Simulation summary

Task: estimate the HSE result for Ba on Hf's site next to N on O's site in monoclinic HfO2 in P21/c (charge +2, spin 1/2, on the O site with 3 Hf at a mean 2.08 Å, about C1 symmetry, nucleus: O with 1 N at 1.34 Å, 2 Hf at 2.11 to 2.53 Å and 1 Ba at 2.46 Å, 1.34 Å from the atom with the most spin).
Answer: principal component of A(¹⁷O) with the smallest absolute value 11.5 MHz, intermediate-magnitude principal value of the ¹⁷O hyperfine tensor 14.0 MHz, ¹⁷O principal hyperfine coupling constant (largest in magnitude) -66.5 MHz and core correction A1c to the ¹⁷O Fermi-contact hyperfine coupling 19.6 MHz

Q: What does HSE give for Mn on Ge's site in rutile GeO2 in P42/mnm (charge -1, spin 2, about D2h symmetry, nucleus: O with 2 Ge at 1.81 Å and 1 Mn at 2.04 Å, 2.04 Å from the atom with the most spin, mean of 2 alike)?
A: The principal component of A(¹⁷O) with the smallest absolute value is -19.3 MHz, the intermediate-magnitude principal value of the ¹⁷O hyperfine tensor is -20.6 MHz, the ¹⁷O principal hyperfine coupling constant (largest in magnitude) is -26.1 MHz and the core correction A1c to the ¹⁷O Fermi-contact hyperfine coupling is 1.32 MHz.